First-principles data

## ordered CdSe0.875Te0.125 (P1), neutral cadmium vacancy (site 7 of 8), 32-atom cell
revTPSS results
remark: doubtful
net spin magnetisation per cell: 0.405 μ_B
largest on-site spin moment: 0.068 μ_B

## nickel oxide (R-3m), antimony substitutional on nickel, 1 in 14
DFT-PBEsol results
remark: doubtful: the moment doesn't fit the electron count, so bands are partly filled on this k-mesh
net spin magnetisation per cell: 1.433 μ_B
largest on-site spin moment: 1.290 μ_B

## ordered In0.5Ga0.5P0.75Sb0.25 (Cmm2), neutral gallium-on-antimony antisite, 32-atom cell
DFT-PBEsol results
remark: doubtful
net spin magnetisation per cell: 0.116 μ_B
largest on-site spin moment: 0.017 μ_B

## GeSb2Se4, neutral selenium vacancy (site 3 of 4) in a sheet, 28-atom cell
vdW-DF-C09 results
net spin magnetisation per cell: 0.068 μ_B
largest on-site spin moment: 0.020 μ_B

## Al4InScN6 (Cm), cadmium substitutional on aluminum (site 2 of 2), 1 in 12
DFT-PBEsol results
net spin magnetisation per cell: 1 μ_B
largest on-site spin moment: 0.246 μ_B

## GaAlSb2 (P3m1), neutral Al vacancy (site 3 of 3), 36-atom cell
RPBE results
remark: doubtful
net spin magnetisation per cell: 0.999 μ_B

## BN (P-6m2), C substituting for N (site 1 of 2), 12.5% C
rVV10 results
net spin magnetisation per cell: 1 μ_B
largest on-site spin moment: 0.204 μ_B

## ZrHfO4 (P-4m2), In substituting for Hf, 1 in 4
DFT-PBEsol results
remark: doubtful
net spin magnetisation per cell: 0.392 μ_B
largest on-site spin moment: 0.028 μ_B

## YSi2NbO8 (I-4m2), gallium substitutional on silicon (site 1 of 2), 25% Ga
DFT (r2SCAN) results
net spin magnetisation per cell: 1 μ_B
largest on-site spin moment: 0.134 μ_B

## RuLaSr2O6 (R-3), scandium substitutional on lanthanum, 1 in 4
DFT-PBEsol results
remark: not the ground state; doubtful: the moment doesn't fit the electron count, so bands are partly filled on this k-mesh
net spin magnetisation per cell: 11.5 μ_B
largest on-site spin moment: 1.421 μ_B

## ordered AlP0.2As0.8 (P1), neutral interstitial arsenic, 30-atom cell
PBE+rVV10L results
net spin magnetisation per cell: 1 μ_B
largest on-site spin moment: 0.258 μ_B

## HfSn3S8 (Cm), neutral S vacancy (site 8 of 8), 24-atom cell
optB86b-vdW results
remark: doubtful
net spin magnetisation per cell: 0.220 μ_B
largest on-site spin moment: 0.042 μ_B

## Na2NiO2 (Immm), neutral Ni vacancy, 35-atom cell
AM05 results
net spin magnetisation per cell: 2 μ_B
largest on-site spin moment: 0.361 μ_B

## ordered Sc0.6Al0.4N (R-3m), magnesium substitutional on aluminum, 25% Mg
DFT-PBE results
remark: doubtful
net spin magnetisation per cell: 0.081 μ_B
largest on-site spin moment: 0.034 μ_B

## MnCd2S3 (P3m1), indium substitutional on cadmium (site 2 of 2), 25% In
DFT (r2SCAN) results
remark: not the ground state; doubtful: the moment doesn't fit the electron count, so bands are partly filled on this k-mesh
net spin magnetisation per cell: 9.286 μ_B
largest on-site spin moment: 4.335 μ_B

## ordered Ga0.75Al0.25P (P3m1), neutral phosphorus vacancy (site 3 of 4), 32-atom cell
DFT-PBEsol results
remark: doubtful: the moment doesn't fit the electron count, so bands are partly filled on this k-mesh
net spin magnetisation per cell: 0.557 μ_B
largest on-site spin moment: 0.051 μ_B